Simulation summary

Crystal & Case & Functional & Remark & Result \\
\hline
fluorinated anatase TiO2(001), with 4.7 terminal F per nm² & etch step HCl(g) → Cl (on 1 Ti) + H (on 1 O) (HCl splitting its H-Cl bond, starting over Ti and O), 1.28 nm² cell & r2SCAN+rVV10 & - & TS Bader partial charge on the reacting Ti atom 2.34 e; TS Bader partial charge on the reacting O atom -1.11 e; TS Bader partial charge on the reacting Cl atom -0.43 e; TS Bader partial charge on the reacting H atom 0.45 e \\
TiN (100), bare & reaction MoCl5 → MoCl4* + Cl* at a full inhibitor layer of methanethiol (bound by MeSH → CH3S* + ½ H2; 6.2 per nm²), slab cell with a surface area of 1.78 nm² & r2SCAN+rVV10 & - & partial charge of the reacting Ti atom at the transition state from Bader analysis 1.98 e; partial charge of the reacting Mo atom at the transition state from Bader analysis 1.77 e; partial charge of the reacting Cl atom at the transition state from Bader analysis -0.63 e \\
bare C54-TiSi2(001) & reaction Hf(NMe2)4 → C8H23HfN4* + H* (by C-H scission; Hf(NMe2)4 = tetrakis(dimethylamido)hafnium) at a full inhibitor layer of butanal (bound by butanal → C4H7O* + H*; 3.8 per nm²), 1.57 nm² cell & r2SCAN+rVV10 & an unconfirmed saddle; the inhibitors move aside, over an unknown barrier; the slab has a lower form & partial charge of the reacting Ti atom at the transition state from Bader analysis 1.24 e; partial charge of the reacting Si atom at the transition state from Bader analysis -0.57 e; partial charge of the reacting C atom at the transition state from Bader analysis 0.54 e; partial charge of the reacting H atom at the transition state from Bader analysis -0.43 e \\